Calculations on the reaction CH3OH* + Cl* → CH3O* + HCl* on Mo(110) precovered with 8.9 Cl per nm² (1.12 nm² cell) with harmonic transition-state theory on r2SCAN+rVV10//rev-vdW-DF2 (remark: the same calculation in rev-vdW-DF2 missed its lab check on clean surfaces' barriers; the layer rearranges into a higher form than its reference, and a lower one may exist; the saddle has no imaginary mode on a rigid slab) yield a common logarithm of the rate constant of the back reaction in s⁻¹ per site, at 300 °C and unit coverages of 3.5.
Calculations on the reaction RuO(cymene)* → Ru(cymene)* + O* on Ru(10-15) precovered with 8.9 O per nm² (1.69 nm² cell, cymene: p-cymene) with harmonic transition-state theory on RPBE//rev-vdW-DF2 (remark: the layer rearranges into a lower form than its reference; the layer has a lower arrangement that the search missed; the search may have missed a lower arrangement of the layer) yield a common logarithm of the rate constant of the back reaction in s⁻¹ per site, at 300 °C and unit coverages of 6.8.
Calculations on the SiCl2I(a) → SiClI(a) + Cl(a) step on the C49-TiSi2(021) slab terminated by Si (bulk cell with a < c < b) with harmonic transition-state theory on RPBE//rev-vdW-DF2 (remark: the surface itself rearranges; further bonds break past the saddle) yield a common logarithm of the rate constant of the back reaction in s⁻¹ per site, at 300 °C and unit coverages of 4.2.
Calculations on the reaction CH4* → CH3* + H* on Ru/Si-terminated CsCl-type RuSi(110) precovered with 8.2 CH3 per nm² (0.97 nm² cell) with harmonic transition-state theory on rev-vdW-DF2 (remark: this method missed its lab check on clean surfaces' barriers; the surface itself rearranges; the layer rearranges into a higher form than its reference, and a lower one may exist; the barrier may be too high, as the path starts above the reactants' lowest state) yield a common logarithm of the rate constant of the back reaction in s⁻¹ per site, at 300 °C and unit coverages of 9.5.
With harmonic transition-state theory on optB88-vdW//rev-vdW-DF2, we obtain for the surface reaction HCOOH_ads → CHOH_ads + O_ads on Ir(111) with 7.8 × 10¹⁴ cm⁻² of preadsorbed CO (A = 1.03 nm²) (remark: the same calculation in rev-vdW-DF2 missed its lab check on clean surfaces' barriers; the layer rearranges into a higher form than its reference, and a lower one may exist; the barrier may be too high, as the path starts above the reactants' lowest state) a common logarithm of the rate constant of the back reaction in s⁻¹ per site, at 300 °C and unit coverages of 5.6.
With harmonic transition-state theory on rev-vdW-DF2, we obtain for RhCl(PF3)2* → RhCl(PF3)* + PF3* on Rh(211) (remark: this method missed its lab check on barriers; it probably has a faster way to split; no saddle, as the path falls straight to the products) a common logarithm of the rate constant of the back reaction in s⁻¹ per site, at 300 °C and unit coverages of 6.3 and a log10 γ at 300 °C, γ = reaction probability per gas-surface collision of 0.0.
Calculations on the fragmentation of surface-bound Al(CH3)3 into surface-bound Al(CH3)2 and CH3 on NiAl(110) with Al/Ni termination and a pre-existing Ni adlayer of 22.4 atoms nm⁻² (A = 0.94 nm²) with harmonic transition-state theory on rev-vdW-DF2 (remark: this method missed its lab check on clean surfaces' barriers; an adsorbed state may be short-lived; the surface itself rearranges; the program warned about an electronic state; the layer rearranges into a lower form than its reference) yield a common logarithm of the rate constant of the back reaction in s⁻¹ per site, at 300 °C and unit coverages of 8.3.
Calculations on the reaction Ni(tmeda)(C2H5)Cl* + H* → Ni(tmeda)Cl* + C2H6* on Al-terminated Ni2Al3(10-11) (tmeda: tetramethylethylenediamine) with harmonic transition-state theory on rev-vdW-DF2 (remark: this method missed its lab check on barriers) yield a common logarithm of the rate constant of the back reaction in s⁻¹ per site, at 300 °C and unit coverages of -10.2.